Calculated properties

According to hybrid DFT (HSE06), the (010) surface of omeiite (OsAs2) in Pnnm (ending in As over Os, from the bulk band edges) has a VBM depth below vacuum of 5.88 eV.
At the DFT (r2SCAN) level, a dilute Y solute in Co2FeAl in Fm-3m (remark: it replaces Fe; with a chemical potential of -0.5 eV for the replaced atom) shows a solution energy referenced to the solute's elemental chemical potential of 1.76 eV.
According to hybrid DFT (HSE06), the (110) surface of CsH3P2O6 in P-1 (ending in P over CsO, from the bulk band edges) has an electron affinity of -0.35 eV.
At the DFT (r2SCAN) level, a F–Li defect pair (F_{O}–Li_{Zn}) in B4 zinc monoxide (remark: Li_Zn probably holds its hole too weakly here) shows an E_bind for F_{O}⁺ + Li_{Zn}⁻ -> (F_{O}–Li_{Zn})⁰ (isolated defects minus complex) of 0.85 eV.
At the DFT (r2SCAN) level, the trigonal Ca3Ga3SbSi2O14(10-10) surface in P321 (top layer O, then Ca, from the bulk band edges) shows an electron affinity of 3.68 eV.
According to hybrid DFT (HSE06), the monoclinic K4Ti3S14(1 0 -1) surface in C2/c (top layer S, then K, from the bulk band edges) has an electron affinity of 2.97 eV.
According to hybrid DFT (HSE06), La migration by the interstitial mechanism in SiC (4H, charge +3) (remark: this method missed its lab check) has a barrier height for (0 0 1) in-plane migration of 2.70 eV.
According to r²SCAN with HSE06 band edges, a N dopant on a S site in α-diterbium trisulfide (site 4c at 0.12 0.25 0.94) (remark: 4f levels left out) has a charge-state transition level (+/-) referenced to the VBM of 0.85 eV and a charge-state transition level (+/-) under the CBM of 0.47 eV.
At the hybrid DFT (HSE06) level, a La dopant on a Ca site in orthorhombic Sr3CaO4 in Cmmm shows a charge-state transition level (+/0) referenced to the VBM of 4.79 eV and a donor ionization energy (+/0) of 0.02 eV.
At the DFT (r2SCAN) level, the cubic V3Co(1 0 0) surface in Pm-3n (top layer V, then V2Co and, on the other side, top layer V2Co, then V) shows an average surface energy of 3.20 J m-2 and a half the trace of the mean surface stress tensor (tensile positive) of 3.1 N/m.
At the hybrid DFT (HSE06) level, the half-Heusler yttrium palladium bismuthide(1 1 1) surface in F-43m (top layer Bi, then Pd, from the bulk band edges) shows a VBM depth below vacuum of 4.70 eV.
At the hybrid DFT (HSE06) level, a substitutionally disordered alloy of BaxCa1−xF2 (x = 0.486) in Fm-3m shows a calculated band-gap energy of 8.60 eV.
At the DFT (r2SCAN) level, the tetragonal Ti5NbPt2(0 0 1) surface in P-4m2 (top layer Nb, then Ti2Pt) shows an electron work function of 3.77 eV.
According to DFT (r2SCAN), the marcasite-type nickel diselenide(1 1 0) surface (top layer Se, then Se and 2 Ni) has an isotropic surface stress f (tensile positive) of 2.1 N/m.
At the r²SCAN+rVV10 with HSE06 band edges level, an O monovacancy in monoclinic bismuth oxyselenide (Bi2O2Se) in C2/c (in the growth that favours it most) (remark: further charges may be stable) shows a formation energy at the VBM for charge state +2 of -1.90 eV and a formation energy at the VBM for charge state 0 of 0.87 eV.
At the DFT (r2SCAN) level, the tetragonal BaPtGe3(1 0 0) surface in I4mm (top layer BaPtGe3, then BaPtGe3) shows an electron work function of 3.66 eV.
At the r²SCAN with HSE06 band edges level, an O dopant on a P site in monoclinic InAl2P3 in Cc (site 4a at 0.14 0.09 0.39, in the growth that favours it most) (remark: further charges may be stable) shows a formation energy at the VBM for charge state +1 of 1.23 eV, a formation energy at the VBM for charge state 0 of 2.63 eV, a formation energy at the VBM for charge state -1 of 3.87 eV and a formation energy at the VBM for charge state -2 of 6.68 eV.
According to r²SCAN with HSE06 band edges, the As self-interstitial in luzonite Cu3AsS4 (in the growth that favours it most) (remark: further charges may be stable) has a defect formation energy at mid-gap of 3.03 eV.
According to DFT (r2SCAN), a (0 0 1) slab of monoclinic potassium yttrium double tungstate (KYW2O8) in C2/c (top layer O, then O and O) has a perpendicular relaxation of the outermost oxygen atoms away from the slab's central plane of 0.29 angstrom.
According to hybrid DFT (HSE06), the monoclinic FeSbO2F2(1 1 -1) surface in C2/c (top layer F, then Sb, from the bulk band edges) has a VBM depth below vacuum of 6.71 eV.
At the DFT (r2SCAN) level, the (113) surface of Mo3Al8 in C2/m (ending in Mo over MoAl8) shows a surface formation energy of 1.79 J m-2.
At the hybrid DFT (HSE06) level, interstitial Zr in Zr3O3N2 in Cmcm (remark: further charges may be stable) shows a charge-state transition level (+/0) referenced to the VBM of 3.26 eV and a donor ionization energy (+/0) of 0.82 eV.
At the DFT (r2SCAN) level, the monoclinic La2AgF8(0 1 0) surface in C2/m (top layer F, then La) shows a calculated band gap at the surface of 1.08 eV.
According to r²SCAN+rVV10, the (101) surface of Ca10Bi4O3 in I4/mmm (ending in half a plane of CaO over Ca, CaO and Ca) has a perpendicular relaxation of the outermost calcium atoms away from the slab's central plane of 0.20 angstrom and a perpendicular relaxation of the outermost oxygen atoms away from the slab's central plane of -0.11 angstrom.
At the DFT (r2SCAN) level, the cubic Y4PdGa12(1 1 0) surface in Im-3m (top layer half a layer of Ga, then Y2PdGa2) shows an electron work function of 3.94 eV.
According to r²SCAN with HSE06 band edges, a Tl monovacancy in orthorhombic TlTaS3 in Pnma (in the growth that favours it most) (remark: further charges may be stable) has a formation energy at the VBM for charge state 0 of 0.90 eV and a formation energy at the VBM for charge state -1 of 0.91 eV.
At the r²SCAN with HSE06 band edges level, Ba vacancy in Ba3Sn2O7 in I4/mmm (site 4e at 0 0 0.19) (remark: further charges may be stable) shows a charge-state transition level (-/2-) referenced to the VBM of 1.10 eV and a charge-state transition level (-/2-) under the CBM of 2.44 eV.
According to r²SCAN+rVV10 with HSE06 band edges, a N dopant on a P site in monoclinic BaP3 in C2/m (site 8j at 0.08 0.27 0.71) has a zero-phonon line energy E_ZPL for capture of an electron by the defect with charge +1 of 0.99 eV, a lattice reorganization energy λ (e⁻ capture, initial q = +1) of 0.35 eV, an average phonon energy for electron capture in charge state +1 of 38 meV, a lower bound on the electron–phonon coupling strength (Huang–Rhys S) for electron capture at defect charge +1 of 9.1, a classical CC-diagram barrier to nonradiative electron trapping by a defect of charge +1 of 0.30 eV and an emission maximum assuming radiative electron capture by a center of charge +1 of 0.65 eV.
According to DFT (r2SCAN), the orthorhombic BaLaCuO3(1 3 0) surface in Cmcm (top layer O, then CuO2) has a perpendicular relaxation of the outermost oxygen atoms away from the slab's central plane of -0.17 angstrom.
According to DFT (r2SCAN), the tetragonal Pd8Ge(1 1 0) surface in I4/mmm (top layer Pd2Ge, then 3 Pd) has an electron work function of 4.70 eV.
At the DFT (r2SCAN) level, the C15 EuPt2(1 0 0) surface (top layer half a layer of Eu, then 2 Pt) shows an isotropic surface stress f (tensile positive) of 1.4 N/m.
At the hybrid DFT (HSE06) level, an As–vacancy defect pair (As_{B}–V_{B}) in cubic boron monoarsenide in F-43m shows an E_bind for p-type limit, E_F = E_v (isolated defects minus complex) of 0.74 eV, an E_bind for E_F = E_v + E_g/2 (isolated defects minus complex) of 2.21 eV, an E_bind for n-type limit, E_F = E_c (isolated defects minus complex) of 1.61 eV and an E_bind for neutral pair from neutral constituents (isolated defects minus complex) of 2.57 eV.